Simulation summary

Task: estimate the DFT (r2SCAN) result for a Ga atom (bonded to 4 O; 3.19 Å from the defect) at interstitial H (charge -1; as H on metal; nearest metals Zn at 1.7 Å, Ga at 1.7 Å, Zn at 2.7 Å, Ga at 3.2 Å and Ga at 3.2 Å) in InGaZnO4 with an amorphous structure (remark: not checked against measurements; a learned potential made the glass; usually not the lowest form at this charge; without the cell's charged background, about 0.2 eV higher per unit of positive charge; with the core hole its sign may differ).
Answer: initial-state Ga 1s binding-energy shift (relative to its element's mean in the defect-free film) -0.21 eV and initial-state Ga 1s binding-energy shift (relative to the same atom without the defect) -0.12 eV